Calculated properties

Formula, Symmetry, System, Method, Mean atomic volume [Å³/atom]
BaPb3Al2Nb2O12, I4mm, -, r2SCAN, 12.4
ZnCdTe₂, #115, ε_biax = +1.2% in the (110) plane, bond-order (force field), 31.0